rhombohedral Br4 F1 Li5 in R-3m, rhombohedral was studied in LAK (remark: doubtful: it includes the strain energy of another functional's geometry), where its formation energy equals -2.01 eV/atom.

Within r2SCAN+SOC, tetragonal Hf1 Nb1 Sn1 Ti1 in P4mm, tetragonal is found to have a formation energy of -0.29 eV/atom.

La2RuPd in P4/mmm was studied in r2SCAN meta-GGA, where its formation energy equals -0.49 eV/atom.

Within optB88-vdW, Sr2IrNi in R3m (remark: doubtful: it includes the strain energy of another functional's geometry) is found to have a formation energy of -0.22 eV/atom.

Within r2SCAN+rVV10, rhombohedral Co1 La2 Ni1 O6 in R-3, rhombohedral is found to have a formation energy of -2.60 eV/atom.

Within MACE-MPA-0 (machine-learned potential), Cs2RbZn3H9 in R-3m is found to have a formation energy of -0.08 eV/atom.

MgMn3STe3 in Amm2 was studied in PET-OMat-S (machine-learned potential) (remark: not the ground state), where its formation energy equals -0.36 eV/atom.

tetragonal Al3 Cd1 Ru2 in P4/mmm, tetragonal was studied in r2SCAN+rVV10, where its formation energy equals -0.50 eV/atom.